We ran r²SCAN+rVV10 shifted to the HSE06 gap on the potassium sodium mercury arsenide K$_{2}$Na$_{2}$HgAs$_{2}$ (No. 166) and found that its long-wavelength index of refraction is 2.41, its clamped-ion dielectric permittivity ε(∞) is 5.79, its refractive index n (λ = 589 nm) is 2.92, its birefringence in the long-wavelength limit is 0.709, its birefringence at a wavelength of 589 nm is 1.091 and its threshold energy for direct absorption of 1 per micrometer is 1.83 eV.
When the francium gallium hydride FrGaH$_{3}$ (No. 12) is calculated with r²SCAN shifted to the HSE06 gap, the long-wavelength index of refraction is 1.84, the clamped-ion dielectric permittivity ε(∞) is 3.40, the refractive index n (λ = 589 nm) is 1.90, the birefringence in the long-wavelength limit is 0.103, the birefringence at a wavelength of 589 nm is 0.132 and the Abbe value is 19.